DFT results

We ran DFT-r2SCAN on one impact of a neutral 25 eV Ar atom on bare amorphous InGaZnO4 (incident along the normal, on a line that passes 0.86 Å from O 2.0 Å below the top and 1.02 Å from Zn 2.0 Å below the top, slab at 0 K) (remark: not checked against measurements; one trajectory, not a mean; a learned potential made the glass) and found that its energy of the relaxed post-impact slab and all outgoing species at rest, relative to the initial slab plus the isolated projectile is 1.50 eV.
When one impact of a neutral 25 eV Cl atom on restructured model of amorphous Si3N4 containing NH2 and NH (0 K slab, normal-incidence trajectory whose line lies 1.12 Å from N 4.2 Å under the top and 0.41 Å from Si 5.2 Å under the top) is calculated with PBEsol on r2SCAN geometries (remark: not checked against measurements; one trajectory, not a mean; a learned potential made the glass), the lasting energy change of the relaxed slab holding the Cl and whatever left it, at rest, relative to the untouched slab and the free projectile is -1.49 eV.
We ran PBEsol on r2SCAN geometries on one impact of a neutral 50 eV Ne atom on fluorinated (-111)-oriented surface of monoclinic-phase HfO2 with fluorine at 18.3 atoms per square nanometre (perpendicular incidence, path 1.14 Å from F lying 1.0 Å above the top and 1.30 Å from Hf lying 0.5 Å below the top, slab temperature 0 K) (remark: not checked against measurements; one trajectory, not a mean) and found that its lasting energy change of the relaxed slab holding the Ne and whatever left it, at rest, relative to the untouched slab and the free projectile is 1.31 eV.
When one impact of a neutral 5 eV Cl atom on clean Ru(0001) (perpendicular incidence, nominal impact point 0.1 Å from the topmost Ru, incidence axis 0.10 Å from Ru in the top layer and 1.48 Å from Ru 2.0 Å below that layer, Ts = 0 K) is calculated with r2SCAN+rVV10 on r2SCAN geometries (remark: not checked against measurements; one trajectory, not a mean), the lasting energy change of the relaxed slab holding the Cl and whatever left it, at rest, relative to the untouched slab and the free projectile is -4.09 eV.